DFT results

DFT-PBEsol gives CaMgW4O10 (#38) a calculated bandgap of 0.00 eV.